Simulation summary

NaAgCdSe2 [P3m1, no. 156] / DFT (r2SCAN) / volume: 24.2 Å³ per atom
sodium hexafluorostannate (Na2SnF6) [P42/mnm, no. 136] / r²SCAN+rVV10 (remark: without LO-TO splitting) / top zone-centre optical mode: 605 1/cm